{"compound": "Mg2HfO4", "space_group": "Fd-3m", "system": "neutral Hf vacancy, 28-atom cell, from the pure elements", "method": "LAK", "remark": "doubtful: it includes the strain energy of another functional's geometry", "energy of formation [eV]": 15.31}
{"compound": "SnGe11", "space_group": "P-4m2", "system": "neutral Ge vacancy (site 4 of 6), 24-atom cell, Ge-rich", "method": "MACE-MPA-0 (machine-learned potential)", "energy of formation [eV]": 1.99}
{"compound": "rhombohedral potassium ruthenium oxide (KRuO3)", "space_group": "R-3, rhombohedral", "system": "neutral ruthenium-site vacancy, 70-atom cell, from the pure elements", "method": "PET-OMAD-S (machine-learned potential)", "energy of formation [eV]": 3.68}
{"compound": "wurtzite InN", "system": "neutral nitrogen-site vacancy, 36-atom cell, In-rich", "method": "DFT (LDA)", "remark": "doubtful: it includes the strain energy of another functional's geometry", "energy of formation [eV]": 1.62}